DFT results

Hg6SSe5 (space group R3) by SevenNet-l3i5 (machine-learned potential) → E_form -0.19 eV atom⁻¹
NbZrHfSe6 (space group P3m1) by rev-vdW-DF2 → E_form -1.16 eV atom⁻¹
ReMoS2Se2 (space group P-6m2) by PBE+D3(BJ) → E_form -0.55 eV atom⁻¹
SiGe (space group P63/mmc) by LDA → E_form 0.29 eV atom⁻¹
ZrGa2SrO6 (space group R32) by PBE (remark: doubtful: it includes the strain energy of another functional's geometry) → E_form -2.33 eV atom⁻¹
MoTiBa2O6 (space group P4/mmm) by PBE → E_form -2.78 eV atom⁻¹
Pd3CoGeSi3 (space group Pm) by PET-OMat-S (machine-learned potential) → E_form -0.48 eV atom⁻¹
Co9MoTaTi (space group P4mm) by RPBE (remark: doubtful: it includes the strain energy of another functional's geometry) → E_form -0.09 eV atom⁻¹
CrY2CaO6 (space group R-3) by LAK (remark: doubtful: it includes the strain energy of another functional's geometry) → E_form -3.16 eV atom⁻¹
GaPbAg4La2 (space group R-3m) by PBEsol (remark: doubtful: it includes the strain energy of another functional's geometry) → E_form -0.31 eV atom⁻¹
Y3ScO6 (space group R3) by PBE (remark: doubtful: it includes the strain energy of another functional's geometry) → E_form -3.48 eV atom⁻¹
IrHfCaSrO6 (space group I-4) by PBEsol → E_form -2.60 eV atom⁻¹
Al4P3As (space group Amm2) by r2SCAN → E_form -0.71 eV atom⁻¹
TaSiC2 (space group Pm) by RPBE (remark: doubtful: it includes the strain energy of another functional's geometry) → E_form 0.04 eV atom⁻¹
GaInPdLa (space group Cmmm) by PBEsol → E_form -0.70 eV atom⁻¹
Cd4MgO5 (space group P63mc) by PBEsol → E_form -1.33 eV atom⁻¹